DFT results

| Formula | Case | Method | Remark | Intrinsic-atomic-orbital (IAO) charge of O (ground state) [e] |
|---|---|---|---|---|
| SiO2 on Si(001) under 1.5% biaxial tension | O atom (bonded to 2 Si at 1.62 to 1.69 Å with an angle of 120°; 3.3 Å from the defect's centre; 0.5 Å into the Si from the interface) at a Si dangling bond (backed by three Si, a model of the Pb1 centre) (charge +1; 1.4 Å into the Si from the interface) in a stack | DFT-HSE06 | one small model of the interface | -0.88 |
| HfO2/SiO2 doped with La on (001)-oriented Si | O atom (bonded to 2 Si at 1.61 to 1.69 Å with an angle of 134°; 3.5 Å from the defect's centre; 0.9 Å into the amorphous SiO2 from the Si/SiO2 interface at the channel's lower face) at a Si dangling bond (backed by three Si) (charge -1; 0.4 Å into the Si from the Si/SiO2 interface at the channel's lower face) in a stack | DFT-HSE06 | one small model of the interface | -0.91 |
| m-phase HfO2(001) on an amorphous SiO2 layer | O atom (bonded to 2 Hf at 1.93 to 1.96 Å with an angle of 121°; 5.2 Å from the defect's centre; 0.3 Å into the monoclinic HfO2 from the interface) at interstitial H (charge -1; 1.3 Å into the amorphous SiO2 from the interface) in a stack | DFT-HSE06 | one small model of the interface | -0.72 |